Task: estimate the r²SCAN result for rock-salt SrO [Fm-3m] (+0.5% uniaxial strain along [110]).
Answer: E_strain 0.171 meV per atom and uniaxial normal stress (compression negative) 0.717 GPa

Task: estimate the DFT-LDA result for ordered In0.5Al0.5P [P3m1] (-1.5% uniaxial strain along [0001]).
Answer: E_strain 2.266 meV per atom and uniaxial normal stress (compression negative) -2.137 GPa